Computed values

Crystal & Symmetry & Method & Result \\
\hline
monoclinic MnScInTe3 & P2_1/m, No. 11 & r2SCAN+rVV10 & magnetic moment per atom 0.00 μB per atom \\
Zr3Mn3Ge2Si & P-62m & r²SCAN & magnetic moment on the zirconium atom -0.36 μ_B; magnetic moment on the manganese atom 3.32 μ_B; magnetic moment on the silicon atom -0.10 μ_B \\
tetragonal LaPtGeSi2 & I4mm, No. 107 & r²SCAN & shear modulus of elasticity 56.8 GPa; elastic modulus 146 GPa; Poisson's ratio ν 0.29; ρ_calc 8.06 g cm⁻³; bulk modulus under hydrostatic loading 115 GPa; universal elastic anisotropy index 0.03 \\
tetragonal HfTa4Nb3 & P4/mmm, No. 123 & r²SCAN & wavelength of the dip in R(λ) 530 nm; reflectivity at the bottom of the spectral dip 41 % \\
tetragonal BaMgBiSb & I4/mmm, No. 139 & r2SCAN+rVV10 & occupation n_5p per Ba atom 6.0; centre of gravity of the occupied Ba 5p states with respect to the Fermi energy -13.54 eV; occupation n_6s per Bi atom 1.8; centre of gravity of the occupied Bi 6s states with respect to the Fermi energy -10.54 eV; occupation n_6p per Bi atom 4.8; centre of gravity of the occupied Bi 6p states with respect to the Fermi energy -2.00 eV \\
γ′-TiCo3 & - & r²SCAN & mean net atomic charge of Ti from Bader analysis 1.38 e; mean net atomic charge of Co from Bader analysis -0.46 e \\
monoclinic TlBa2ReN4 & P2_1/m, No. 11 & r²SCAN & electron effective mass me* at 2° from the (001) normal 0.37 m₀; me* along b 0.87 m₀; conduction-band effective mass at 2° from the a axis 2.4 m₀ \\
orthorhombic SrIr2In8 & Pbam, No. 55 & r²SCAN & principal EFG component Vzz at the Sr site -2.98 ×10²¹ V/m²; (Vxx − Vyy)/Vzz at the Sr site 0.62; magnitude of e²qQ/h at the Sr site 22.0 MHz; highest ν_NQR(Sr) 3.55 MHz \\
LaMg2GaGe & I4mm & r²SCAN & volume 22.6 Å3/atom \\
monoclinic Mg3Au7 & C2/m, No. 12 & r²SCAN & average interband ε₂ between 800 and 2500 nm 42 \\
orthorhombic La5P4Te & Immm, No. 71 & r2SCAN+rVV10 & perceptual lightness L* 63; a* (CIELAB colour) 1; b* 1; chroma in the CIE L*a*b* colour space 2 \\
orthorhombic LiO2 & Immm, No. 71 & r²SCAN & product of resistivity and electron mean free path along the least favourable axis 27.7 ×10⁻¹⁶ Ω m² \\
La5ZnSe4 & I4/mmm & r2SCAN+rVV10 & absorptive part of the interband relative permittivity at 0.5 eV 53; absorptive part of the interband relative permittivity at 0.75 eV 36; absorptive part of the interband relative permittivity at 1 eV 28; absorptive part of the interband relative permittivity at 1.25 eV 14; absorptive part of the interband relative permittivity at 1.5 eV 7.7; absorptive part of the interband relative permittivity at 2 eV 5.6 \\
monoclinic Rb2TbGaSi4O12 & C2/c, No. 15 & r2SCAN shifted to the HSE06 gap & refractive index in the long-wavelength limit 1.58; ε∞ 2.50; real refractive index (589 nm) 1.59; Δn (long-wavelength limit) 0.009; birefringence at 589 nm 0.010; Vd 69 \\
tetragonal AgPt2F11 & I4/mcm, No. 140 & r²SCAN & Curie temperature 101 K; TMF 123 K; TCW 123 K; spin-wave bandwidth 85 meV \\
monoclinic Cs6AlAs3 & P2_1/m, No. 11 & r2SCAN+rVV10 & DOS-weighted average of E − E_VBM over occupied As 4p states -0.92 eV \\
triclinic C17H16AgClN2 & P-1, No. 2 & r2SCAN+rVV10 & energy separation between the two highest valence bands 0.18 eV \\
Y2AuGa3 & Fmmm & r²SCAN & unscreened plasma energy of the conduction electrons 3.87 eV; lowest of the three principal unscreened plasma energies 3.20 eV; lowest bulk plasmon energy 13.71 eV; negative of the ratio of the real to the imaginary part of the permittivity at 633 nm 0.22; solar absorptance at zero transmittance 44 %; daylight transmission at 10 nm thickness 32 % \\
monoclinic Sr4Cu2Au5 & P2/m, No. 10 & r²SCAN & Fermi-level DOS projected onto Sr 4d orbitals (per eV per Sr atom) 0.35; Fermi-level DOS projected onto Cu 3d orbitals (per eV per Cu atom) 0.058; Fermi-level DOS projected onto Au 5d orbitals (per eV per Au atom) 0.037 \\
hexagonal Zr3NiAu2Al3 & P-62m, No. 189 & r²SCAN & unscreened plasma energy of the conduction electrons 2.26 eV; lowest of the three principal unscreened plasma energies 1.55 eV; lowest bulk plasmon energy 15.69 eV; solar absorptance at zero transmittance 44 %; daylight transmission at 10 nm thickness 22 %; hyperbolic window width 0.00 eV \\
trigonal CsKSeO3 & P-3m1, No. 164 & HSE06 & calculated energy band gap 5.59 eV \\
tetragonal NiRh4Pd & P4/mmm, No. 123 & r²SCAN & Re εr at 633 nm wavelength -27; imaginary relative permittivity (2nk) at 633 nm 28 \\
Sr3AgAl4 & Pmmn & r²SCAN & occupation n_4d per Ag atom 9.8; centre of gravity of the occupied Ag 4d states with respect to the Fermi energy -5.43 eV; occupation n_3p per Al atom 2.7; centre of gravity of the occupied Al 3p states with respect to the Fermi energy -1.93 eV \\
Y2Si2O7 & P21/m & r²SCAN & average electron effective mass 0.51 m₀ \\